Computed values

* InGaZnO₄ (amorphous), Zn atom (with a share of the trapped electrons; neighbours O at 1.99, 2.00 and 2.02 Å; nearest metal Ga at 2.44 Å; 1.86 Å from the defect) at an O vacancy holding one H (charge -1; as H on metal; the missing O was bonded to 3 In and 1 Ga; nearest metals Ga at 1.5 Å, Zn at 1.9 Å, Ga at 2.2 Å, Zn at 3.2 Å and Ga at 3.3 Å): r²SCAN (remark: not checked against measurements; a learned potential made the glass; metals trap two of the electrons, and in HSE06 such forms are almost never as stable as charge +1; without the cell's charged background, about 0.2 eV higher per unit of positive charge; with the core hole its sign may differ) initial-state contribution to the Zn 1s binding energy shift from the average over Zn atoms in the defect-free film 0.41 eV, change in the atom's initial-state Zn 1s binding energy on introducing the defect 0.50 eV
* In-Ga-Zn oxide (amorphous, 3:1:2 metal atomic ratio), In atom (bonded to 5 O; 3.65 Å from the defect) at interstitial H (charge -1; as a hydroxyl; nearest metals Ga at 2.4 Å, In at 2.6 Å, In at 2.7 Å, Zn at 3.3 Å and In at 3.6 Å): LAK on r²SCAN geometries (remark: such values missed their lab check, which had only other elements; a learned potential made the glass; it may ionize in a larger cell; metals trap two of the electrons, and in HSE06 such forms are almost never as stable as charge +1) indium-115 quadrupolar coupling C_Q 179 MHz
* an isolated pair of neutral Sr and Sb atoms, lowest electronic state found, relative to the separate atoms: scalar-relativistic MP2 (remark: not checked against measurements) pair interaction energy at an interatomic distance of 0.4 Å 5392.0 eV, pair interaction energy at an interatomic distance of 0.45 Å 3828.2 eV, pair interaction energy at an interatomic distance of 0.5 Å 2815.9 eV, pair interaction energy at an interatomic distance of 0.6 Å 1634.4 eV, pair interaction energy at an interatomic distance of 0.7 Å 984.2 eV, pair interaction energy at an interatomic distance of 0.8 Å 594.7 eV
* ligand substitution [Al(H₂O)₆]³⁺ + C₅H₇NO₄²⁻ → [Al(C₅H₈NO₄)(OH)(H₂O)₄]⁺ + H₂O in water, ligand, in any protonation state: L-glutamate: PBE0-D3(BJ)/SMD//B3LYP-D4 with no outer waters (remark: the same calculation in ωB97M-V/SMD missed its lab check; the method's mean absolute error on like measurements is 8.8 log units) log10 of the association constant at 25 °C 28.9
* gas-phase dissociative electron attachment e⁻ + AlMe(NMe2) → Al(NMe2) + CH3⁻: B2GP-PLYP-D3(BJ)//ωB97X-D3(BJ) (remark: not checked against measurements) thermodynamic threshold (T = 0 K) 1.67 eV
* bare α-Al2O3(0001), C atom (bonded to H, N and C; one of 2 alike) of intact adsorbed pyridine, coverage 0.73 per nm²: r²SCAN ΔSCF on r²SCAN+rVV10 geometries (remark: less sure, as electrons probably drifted into a level that the hole pulls down) C 1s core-electron binding energy (CEBE) from the adsorbate-free substrate's vacuum level on a scale anchored to one measured line 291.91 eV
* H⁺ ejection from gaseous CH₂=NH under electron impact (products: HCNH + H⁺ + 2 e⁻), parent molecule: methanimine: ωB97M-V//ωB97X-D3(BJ) thermodynamic threshold (T = 0 K) 17.50 eV
* In-Ga-Zn oxide (amorphous, 5:1:6 metal atomic ratio), O atom (bonded to 1 Ga and 3 Zn; to 1 Ga and 2 Zn without the defect; 3.70 Å from the defect) at an O vacancy (charge +2; the missing O was bonded to 1 In and 3 Zn; nearest metals Zn at 1.8 Å, Zn at 2.4 Å, Zn at 2.5 Å, Zn at 2.9 Å and In at 3.2 Å): HSE06 on r²SCAN geometries (remark: such values missed their lab check; a learned potential made the glass) ¹⁷O C_Q -3.86 MHz